Task: estimate the r2SCAN+rVV10 result for C11H10AgN3O3 (P2/c).
Answer: Ag 4d electron count per atom (filled states) 9.8, normalized first moment of the occupied Ag 4d projected density of states about the VBM -1.95 eV, C 2p electron count per atom (filled states) 2.8, normalized first moment of the occupied C 2p projected density of states about the VBM -5.35 eV, O 2p electron count per atom (filled states) 4.5 and normalized first moment of the occupied O 2p projected density of states about the VBM -3.47 eV

Task: estimate the r2SCAN meta-GGA result for Li3YBi2 (P-3m1).
Answer: Y 4d electron count per atom (filled states) 1.9, Bi 6s electron count per atom (filled states) 1.7, mean energy of the filled bismuth 6s states measured from the Fermi level -11.18 eV, Bi 6p electron count per atom (filled states) 4.4 and mean energy of the filled bismuth 6p states measured from the Fermi level -2.67 eV

Task: estimate the r2SCAN+rVV10 result for tetragonal Ba2Au3InSb4 (P-4m2).
Answer: Ba 5p electron count per atom (filled states) 6.0, mean energy of the filled barium 5p states measured from the Fermi level -14.27 eV, Au 5d electron count per atom (filled states) 9.7, mean energy of the filled gold 5d states measured from the Fermi level -4.93 eV, In 5s electron count per atom (filled states) 1.4 and mean energy of the filled indium 5s states measured from the Fermi level -5.70 eV

Task: estimate the r2SCAN meta-GGA result for Mg2ZnAl (Pmmm).
Answer: Zn 3d electron count per atom (filled states) 10, mean energy of the filled zinc 3d states measured from the Fermi level -7.56 eV, Al 3p electron count per atom (filled states) 3.2 and mean energy of the filled aluminum 3p states measured from the Fermi level -3.08 eV

Q: What does r2SCAN meta-GGA give for hexagonal Ti5Sb3Se (P63/mcm)?
A: The Ti 3d electron count per atom (filled states) is 3.1, the mean energy of the filled titanium 3d states measured from the Fermi level is -1.96 eV, the Sb 5s electron count per atom (filled states) is 1.5, the mean energy of the filled antimony 5s states measured from the Fermi level is -10.66 eV, the Sb 5p electron count per atom (filled states) is 3.7 and the mean energy of the filled antimony 5p states measured from the Fermi level is -4.05 eV.

Q: What does r2SCAN meta-GGA give for orthorhombic Sc5Rh6Ga (Immm)?
A: The Ga 4p electron count per atom (filled states) is 2.3 and the mean energy of the filled gallium 4p states measured from the Fermi level is -3.60 eV.

Q: What does r2SCAN meta-GGA give for tetragonal Ba3Gd2O7 (I4/mmm)?
A: The Ba 5p electron count per atom (filled states) is 5.9, the mean energy of the filled barium 5p states measured from the Fermi level is -11.29 eV, the Gd 5d electron count per atom (filled states) is 1.5, the mean energy of the filled gadolinium 5d states measured from the Fermi level is -2.51 eV, the Gd 4f electron count per atom (filled states) is 7.0 and the mean energy of the filled gadolinium 4f states measured from the Fermi level is -2.48 eV.

Q: What does r2SCAN meta-GGA give for orthorhombic Y3RhPt2ZnIn2 (Amm2)?
A: The Y 4d electron count per atom (filled states) is 2.1, the mean energy of the filled yttrium 4d states measured from the Fermi level is -2.64 eV, the Rh 4d electron count per atom (filled states) is 8.6, the mean energy of the filled rhodium 4d states measured from the Fermi level is -2.26 eV, the Pt 5d electron count per atom (filled states) is 9.0 and the mean energy of the filled platinum 5d states measured from the Fermi level is -3.47 eV.

Q: What does r2SCAN meta-GGA give for tetragonal Li2CaPuS4 (I-4m2)?
A: The Pu 6d electron count per atom (filled states) is 2.5, the Pu 5f electron count per atom (filled states) is 5.1, the normalized first moment of the occupied Pu 5f projected density of states about the VBM is -1.15 eV, the S 3p electron count per atom (filled states) is 4.9 and the normalized first moment of the occupied S 3p projected density of states about the VBM is -1.73 eV.

Q: What does r2SCAN meta-GGA give for La13Zn2 (P-1)?
A: The La 5d electron count per atom (filled states) is 2.3, the mean energy of the filled lanthanum 5d states measured from the Fermi level is -0.97 eV, the La 4f electron count per atom (filled states) is 0.1, the mean energy of the filled lanthanum 4f states measured from the Fermi level is -0.63 eV, the Zn 3d electron count per atom (filled states) is 9.9 and the mean energy of the filled zinc 3d states measured from the Fermi level is -7.13 eV.

Q: What does r2SCAN meta-GGA give for monoclinic MgHfNb2N4 (P2/m)?
A: The Hf 5d electron count per atom (filled states) is 2.3, the mean energy of the filled hafnium 5d states measured from the Fermi level is -5.16 eV, the Nb 4d electron count per atom (filled states) is 3.4, the mean energy of the filled niobium 4d states measured from the Fermi level is -4.05 eV, the N 2p electron count per atom (filled states) is 4.3 and the mean energy of the filled nitrogen 2p states measured from the Fermi level is -5.26 eV.

Q: What does r2SCAN meta-GGA give for tetragonal La2RuRhP2O2 (P-4m2)?
A: The Rh 4d electron count per atom (filled states) is 8.3, the mean energy of the filled rhodium 4d states measured from the Fermi level is -3.81 eV, the P 3p electron count per atom (filled states) is 3.5, the mean energy of the filled phosphorus 3p states measured from the Fermi level is -4.59 eV, the O 2p electron count per atom (filled states) is 4.6 and the mean energy of the filled oxygen 2p states measured from the Fermi level is -4.24 eV.

Q: What does r2SCAN meta-GGA give for In6Ga5Sn (C2/m)?
A: The Ga 4p electron count per atom (filled states) is 2.0, the mean energy of the filled gallium 4p states measured from the Fermi level is -3.45 eV, the Sn 5s electron count per atom (filled states) is 1.5, the mean energy of the filled tin 5s states measured from the Fermi level is -6.64 eV, the Sn 5p electron count per atom (filled states) is 2.3 and the mean energy of the filled tin 5p states measured from the Fermi level is -2.71 eV.

Q: What does r2SCAN+rVV10 give for trigonal PdSeS (P3m1)?
A: The Pd 4d electron count per atom (filled states) is 8.6, the mean energy of the filled palladium 4d states measured from the Fermi level is -4.20 eV, the Se 4p electron count per atom (filled states) is 4.2, the mean energy of the filled selenium 4p states measured from the Fermi level is -3.74 eV, the S 3p electron count per atom (filled states) is 4.4 and the mean energy of the filled sulfur 3p states measured from the Fermi level is -3.68 eV.

Q: What does r2SCAN+rVV10 give for C8H18Br4Si2 (P-1)?
A: The Si 3p electron count per atom (filled states) is 2.2, the C 2p electron count per atom (filled states) is 3.3, the H 1s electron count per atom (filled states) is 0.8, the normalized first moment of the occupied H 1s projected density of states about the VBM is -5.04 eV, the Br 4p electron count per atom (filled states) is 5.3 and the normalized first moment of the occupied Br 4p projected density of states about the VBM is -1.96 eV.

Q: What does r2SCAN meta-GGA give for Sc5Ru4Pt (P4/mmm)?
A: The Sc 3d electron count per atom (filled states) is 1.8, the mean energy of the filled scandium 3d states measured from the Fermi level is -1.93 eV, the Ru 4d electron count per atom (filled states) is 7.6, the mean energy of the filled ruthenium 4d states measured from the Fermi level is -1.68 eV, the Pt 5d electron count per atom (filled states) is 9.0 and the mean energy of the filled platinum 5d states measured from the Fermi level is -3.68 eV.

Q: What does r2SCAN meta-GGA give for Ba5Ag2In (I4/mcm)?
A: The Ba 5p electron count per atom (filled states) is 6.0, the mean energy of the filled barium 5p states measured from the Fermi level is -14.58 eV, the Ag 4d electron count per atom (filled states) is 9.9, the mean energy of the filled silver 4d states measured from the Fermi level is -5.00 eV, the In 5s electron count per atom (filled states) is 1.7 and the mean energy of the filled indium 5s states measured from the Fermi level is -4.95 eV.

Task: estimate the r2SCAN+U+rVV10 result for tetragonal Tl2MnCl2F2 (I4/mmm).
Answer: Tl 6s electron count per atom (filled states) 1.9, normalized first moment of the occupied Tl 6s projected density of states about the VBM -3.04 eV, Tl 6p electron count per atom (filled states) 0.6, normalized first moment of the occupied Tl 6p projected density of states about the VBM -3.21 eV, Mn 3d electron count per atom (filled states) 5.1 and normalized first moment of the occupied Mn 3d projected density of states about the VBM -2.44 eV

Q: What does r2SCAN+rVV10 give for tetragonal Sr4AsS2Cl (I4/mmm)?
A: The As 4s electron count per atom (filled states) is 1.7, the normalized first moment of the occupied As 4s projected density of states about the VBM is -8.89 eV, the As 4p electron count per atom (filled states) is 5.0, the normalized first moment of the occupied As 4p projected density of states about the VBM is -0.73 eV, the S 3p electron count per atom (filled states) is 5.4 and the normalized first moment of the occupied S 3p projected density of states about the VBM is -2.46 eV.

Q: What does r2SCAN meta-GGA give for tetragonal Ag6GaSn (P4/mmm)?
A: The Ag 4d electron count per atom (filled states) is 9.8, the mean energy of the filled silver 4d states measured from the Fermi level is -5.04 eV, the Ga 4s electron count per atom (filled states) is 1.5, the mean energy of the filled gallium 4s states measured from the Fermi level is -6.34 eV, the Ga 4p electron count per atom (filled states) is 2.5 and the mean energy of the filled gallium 4p states measured from the Fermi level is -3.29 eV.

Q: What does r2SCAN+rVV10 give for cubic RbSrHgBi (F-43m)?
A: The Bi 6p electron count per atom (filled states) is 4.7 and the normalized first moment of the occupied Bi 6p projected density of states about the VBM is -0.79 eV.

Q: What does r2SCAN meta-GGA give for rhombohedral Hf3TaFe8 (R3m)?
A: The Hf 5d electron count per atom (filled states) is 3.2, the mean energy of the filled hafnium 5d states measured from the Fermi level is -2.54 eV, the Ta 5d electron count per atom (filled states) is 4.0, the mean energy of the filled tantalum 5d states measured from the Fermi level is -2.61 eV, the Fe 3d electron count per atom (filled states) is 6.7 and the mean energy of the filled iron 3d states measured from the Fermi level is -2.62 eV.

Task: estimate the r2SCAN meta-GGA result for monoclinic Ca2ScSbO6 (P21/m).
Answer: O 2p electron count per atom (filled states) 5.2 and normalized first moment of the occupied O 2p projected density of states about the VBM -1.97 eV

Task: estimate the r2SCAN+rVV10 result for triclinic C8H5CuN7O2 (P-1).
Answer: Cu 3d electron count per atom (filled states) 9.3, normalized first moment of the occupied Cu 3d projected density of states about the VBM -2.09 eV, C 2p electron count per atom (filled states) 2.6, normalized first moment of the occupied C 2p projected density of states about the VBM -5.44 eV, O 2p electron count per atom (filled states) 4.7 and normalized first moment of the occupied O 2p projected density of states about the VBM -4.19 eV